Crystal  Space group  Case  Functional  Remark  Result
Cs2RbTcO4  I-42m  -  HSE06 hybrid DFT  doubtful  directional harmonic mean hole mass ⟨1/m_h*⟩⁻¹ 8.777 m_0
ordered Ba0.5Ca0.5Ni2Ge(11-20)  P-6m2  8.1 Å film  DFT (PBEsol)  doubtful  electronic density of states near the Fermi level (within about 0.2 eV) 0.801 states/eV per atom
In2GaAl3Sb6  Pmm2  neutral gallium antisite on the indium site, 48-atom cell  r2SCAN meta-GGA  -  calculated largest energy gap near the Fermi level 0.817 eV; calculated HOMO-LUMO energy gap ΔE_HL 0.817 eV
Ni8SnAs2(100)  P-1  12.3 Å film  DFT-LDA  -  work function 5.01 eV
Mg15Bi  P-6m2  neutral nitrogen at an interstitial site, 32-atom cell  HSE12s  -  electronic density of states near the Fermi level (within about 0.4 eV) 0.368 states/eV per atom
TiW4Si10  I4/mmm  chromium replacing tungsten (site 1 of 2), 25% Cr  r2SCAN meta-GGA  -  lattice parameter a 3.177 angstrom; c-axis lattice parameter 39.17 angstrom; ⟨d_NN⟩ (dopant site, 10-fold coordination) 2.536 angstrom; per-atom volume change ΔV/V_0 -2.464 %
KLaS2(11-20)  R-3m  4.2 Å film  HSE06 hybrid DFT  -  conduction band minimum below the vacuum level 1.59 eV
AgZnHgGaS2Se2  Cm  -  BEEF-vdW  -  formation energy from the elements -0.41 eV atom⁻¹